Simulation summary

## ScAl₄N₅ [Immm], -3.6% biaxial strain in the (001) plane
HSE06+BSE results
binding energy of the lowest zero-momentum exciton: 0.320 eV
lowest optically allowed excitonic transition energy: 2.462 eV